Simulation summary

hexagonal TaSi<sub>2</sub> [No. 180], free-standing (0001) nanofilm (thickness 0.22 nm), 1-atomic-layer slab, [11-20] transport direction, 300 K / RPBE on rescaled r2SCAN geometries (remark: not checked against measurements; the relaxation wasn't fully converged) / ballistic-limit G/W: 5.54 G₀/nm / ballistic Landauer conductance per cross-sectional area G/A: 1.95 ×10¹⁵ S/m² / (G<sub>bal</sub>/A)/(G<sub>bal</sub>/A)_bulk: 5.27 / relative conductivity σ/σ<sub>bulk</sub> (constant-τ approximation, same τ for both): 8.93 / G↑/(G↑ + G↓) in the ballistic limit (↑ = majority spin): 51 %
trigonal Ni<sub>2</sub>Al<sub>3</sub> [No. 164], free-standing (10-10) nanofilm (thickness 2.84 nm), 25 atomic layers, Al-terminated on both sides, T = 300 K, transport along [0001] / RPBE on rescaled r2SCAN geometries (remark: not checked against measurements) / ballistic-limit G/W: 13.2 G₀/nm / ballistic Landauer conductance per cross-sectional area G/A: 0.354 ×10¹⁵ S/m² / (G<sub>bal</sub>/A)/(G<sub>bal</sub>/A)_bulk: 0.788 / relative conductivity σ/σ<sub>bulk</sub> (constant-τ approximation, same τ for both): 0.696
cubic Ir [No. 225], free-standing (111) nanofilm (thickness 3.11 nm), 14 atomic planes, ordered array of 7.8 F adatoms per nm² on the upper surface, at 300 K, current flow in the [10-1] direction / DFT-r2SCAN (remark: not checked against measurements) / ballistic Landauer conductance per unit width at μ − E<sub>F</sub> = -0.2 eV: 58.8 G₀/nm / ballistic Landauer conductance per unit width at μ − E<sub>F</sub> = -0.1 eV: 58.9 G₀/nm / ballistic Landauer conductance per unit width at μ − E<sub>F</sub> = +0.1 eV: 58.7 G₀/nm / ballistic Landauer conductance per unit width at μ − E<sub>F</sub> = +0.2 eV: 57.2 G₀/nm
WC [P-6m2], free-standing 0.71 nm thick (0001) film, 5 atomic layers, both faces W-terminated, with 6.8 Cl atoms/nm² adsorbed in an ordered layer on the top face, 300 K, current along [11-20] / PBEsol + non-self-consistent spin-orbit coupling on rescaled r2SCAN geometries (remark: not checked against measurements; the adsorbed atoms are so close that they probably repel and overlap) / ballistic-limit G/W: 5.13 G₀/nm / ballistic Landauer conductance per cross-sectional area G/A: 0.562 ×10¹⁵ S/m² / (G<sub>bal</sub>/A)/(G<sub>bal</sub>/A)_bulk: 1.88 / relative conductivity σ/σ<sub>bulk</sub> (constant-τ approximation, same τ for both): 1.41 / ballistic conductance normalised by that of the bare film for the same transport direction: 0.840
hexagonal Re [No. 194], free-standing (10-10) nanofilm (thickness 0.72 nm), 6 atomic layers, both surfaces Re-terminated and cleaved 0.80 Å above the next layer, T = 300 K, transport along [1-210] / RPBE on rescaled r2SCAN geometries (remark: not checked against measurements) / ballistic-limit G/W: 12.3 G₀/nm / ballistic Landauer conductance per cross-sectional area G/A: 1.32 ×10¹⁵ S/m² / (G<sub>bal</sub>/A)/(G<sub>bal</sub>/A)_bulk: 1.20 / relative conductivity σ/σ<sub>bulk</sub> (constant-τ approximation, same τ for both): 1.08
Ta2N [P-3m1], free-standing 0.49 nm thick (0001) film, 3 atomic layers, both faces Ta-terminated and cut 1.26 Å above the next N layer, 300 K, current along [1-100] / PBEsol on rescaled r2SCAN geometries (remark: not checked against measurements) / ballistic-limit G/W: 5.68 G₀/nm / ballistic Landauer conductance per cross-sectional area G/A: 0.904 ×10¹⁵ S/m² / (G<sub>bal</sub>/A)/(G<sub>bal</sub>/A)_bulk: 1.30 / relative conductivity σ/σ<sub>bulk</sub> (constant-τ approximation, same τ for both): 1.22
cubic TaC [No. 225], free-standing (100) nanofilm (thickness 1.79 nm), at 300 K, for charge transport in the [001] direction in a slab of 8 atomic planes / PBEsol on rescaled r2SCAN geometries (remark: not checked against measurements) / ballistic-limit G/W: 21.9 G₀/nm / ballistic Landauer conductance per cross-sectional area G/A: 0.954 ×10¹⁵ S/m² / (G<sub>bal</sub>/A)/(G<sub>bal</sub>/A)_bulk: 1.00 / relative conductivity σ/σ<sub>bulk</sub> (constant-τ approximation, same τ for both): 0.828
Pt2Si [I4/mmm], free-standing 1.43 nm thick (112) film, 7 atomic layers, 300 K, current along [1-10] / RPBE on rescaled r2SCAN geometries (remark: not checked against measurements) / ballistic-limit G/W: 7.38 G₀/nm / ballistic Landauer conductance per cross-sectional area G/A: 0.396 ×10¹⁵ S/m² / (G<sub>bal</sub>/A)/(G<sub>bal</sub>/A)_bulk: 0.743 / relative conductivity σ/σ<sub>bulk</sub> (constant-τ approximation, same τ for both): 0.473
cubic Cu [No. 225], free-standing (110) nanofilm (thickness 1.14 nm), 9 atomic planes, ordered array of 5.5 H adatoms per nm² on the upper surface, at 300 K, current flow in the [1-10] direction / RPBE on rescaled r2SCAN geometries (remark: not checked against measurements) / ballistic Landauer conductance per unit width at μ − E<sub>F</sub> = -0.2 eV: 9.50 G₀/nm / ballistic Landauer conductance per unit width at μ − E<sub>F</sub> = -0.1 eV: 10.1 G₀/nm / ballistic Landauer conductance per unit width at μ − E<sub>F</sub> = +0.1 eV: 9.94 G₀/nm / ballistic Landauer conductance per unit width at μ − E<sub>F</sub> = +0.2 eV: 9.39 G₀/nm
orthorhombic ZrSi<sub>2</sub> [No. 63], free-standing (010) nanofilm (thickness 3.22 nm), [001] transport at 300 K, 21 atomic layers, two Si-terminated surfaces with an as-cut outer Si–Zr interlayer distance of 2.14 Å / PBEsol + non-self-consistent spin-orbit coupling on rescaled r2SCAN geometries (remark: not checked against measurements) / ballistic-limit G/W: 16.1 G₀/nm / ballistic Landauer conductance per cross-sectional area G/A: 0.390 ×10¹⁵ S/m² / (G<sub>bal</sub>/A)/(G<sub>bal</sub>/A)_bulk: 1.04 / relative conductivity σ/σ<sub>bulk</sub> (constant-τ approximation, same τ for both): 0.899
PdSi [Pnma], free-standing 1.68 nm thick (100) film, 24 atomic layers, both faces Si-terminated and cut 0.97 Å above the next Pd layer, 300 K, current along [001] / RPBE on rescaled r2SCAN geometries (remark: not checked against measurements) / ballistic Landauer conductance per unit width at μ − E<sub>F</sub> = -0.2 eV: 7.10 G₀/nm / ballistic Landauer conductance per unit width at μ − E<sub>F</sub> = -0.1 eV: 7.68 G₀/nm / ballistic Landauer conductance per unit width at μ − E<sub>F</sub> = +0.1 eV: 6.59 G₀/nm / ballistic Landauer conductance per unit width at μ − E<sub>F</sub> = +0.2 eV: 6.27 G₀/nm
hexagonal Al<sub>3</sub>Ir [No. 194], free-standing (10-10) nanofilm (thickness 0.46 nm), 4 atomic layers, Al-terminated on both sides, T = 300 K, transport along [0001] / PBEsol + non-self-consistent spin-orbit coupling on rescaled r2SCAN geometries (remark: not checked against measurements; partly reconstructed from the ideal cut) / ballistic-limit G/W: 2.91 G₀/nm / ballistic Landauer conductance per cross-sectional area G/A: 0.488 ×10¹⁵ S/m² / (G<sub>bal</sub>/A)/(G<sub>bal</sub>/A)_bulk: 1.29 / relative conductivity σ/σ<sub>bulk</sub> (constant-τ approximation, same τ for both): 1.14
cubic TaN [No. 225], free-standing (110) nanofilm (thickness 1.87 nm), at 300 K, for charge transport in the [1-10] direction in a slab of 12 atomic planes / PBEsol on rescaled r2SCAN geometries (remark: not checked against measurements) / ballistic-limit G/W: 13.8 G₀/nm / ballistic Landauer conductance per cross-sectional area G/A: 0.577 ×10¹⁵ S/m² / (G<sub>bal</sub>/A)/(G<sub>bal</sub>/A)_bulk: 0.346 / relative conductivity σ/σ<sub>bulk</sub> (constant-τ approximation, same τ for both): 0.162 / G↑/(G↑ + G↓) in the ballistic limit (↑ = majority spin): 55 %
TiSi2 [Fddd], free-standing 0.87 nm thick (111) film, with a the shortest axis and c the longest, 14 atomic layers, both faces Si-terminated and cut 0.28 Å above the next Si layer, with 4.4 N atoms/nm² adsorbed in an ordered layer on the top face, 300 K, current along [10-1] / DFT-r2SCAN (remark: not checked against measurements) / ballistic-limit G/W: 3.98 G₀/nm / ballistic Landauer conductance per cross-sectional area G/A: 0.355 ×10¹⁵ S/m² / (G<sub>bal</sub>/A)/(G<sub>bal</sub>/A)_bulk: 0.610 / relative conductivity σ/σ<sub>bulk</sub> (constant-τ approximation, same τ for both): 0.242
CuAl2 [I4/mcm], free-standing 1.12 nm thick (101) film, 18 atomic layers, both faces Al-terminated and cut 0.34 Å above the next Cu layer, with 4.3 Cl atoms/nm² adsorbed in an ordered layer on the top face, 300 K, current along [010] / PBEsol on rescaled r2SCAN geometries (remark: not checked against measurements) / ballistic-limit G/W: 7.04 G₀/nm / ballistic Landauer conductance per cross-sectional area G/A: 0.485 ×10¹⁵ S/m² / (G<sub>bal</sub>/A)/(G<sub>bal</sub>/A)_bulk: 0.508 / relative conductivity σ/σ<sub>bulk</sub> (constant-τ approximation, same τ for both): 0.293
tetragonal Ta<sub>2</sub>Si [No. 140], free-standing (100) nanofilm (thickness 0.41 nm), 4 atomic layers, Si-terminated on both sides, T = 300 K, transport along [010] / PBEsol + non-self-consistent spin-orbit coupling on rescaled r2SCAN geometries (remark: not checked against measurements) / ballistic Landauer conductance per unit width at μ − E<sub>F</sub> = -0.2 eV: 3.01 G₀/nm / ballistic Landauer conductance per unit width at μ − E<sub>F</sub> = -0.1 eV: 2.45 G₀/nm / ballistic Landauer conductance per unit width at μ − E<sub>F</sub> = +0.1 eV: 2.89 G₀/nm / ballistic Landauer conductance per unit width at μ − E<sub>F</sub> = +0.2 eV: 3.59 G₀/nm